SevenNet-l3i5 (machine-learned potential) predicts that SnSi₂Ge₃ (P3m1) has a c44 of 25.94 GPa, a Hill-averaged Poisson ratio of 0.311, a calculated Vickers hardness (empirical relation) of 4.314 GPa, a polycrystalline P-wave velocity of 4.816 km s⁻¹, a polycrystalline shear wave velocity of 2.521 km s⁻¹ and a Debye temperature from elastic constants of 290.3 K.

GGA-PBE gives TiSiC2 (P3m1) (-1.2% biaxial strain in the (0001) plane) an energy difference ΔE with respect to the unstrained lattice of 3.427 meV per atom and an average in-plane normal stress (+ tensile, − compressive) of -3.912 GPa.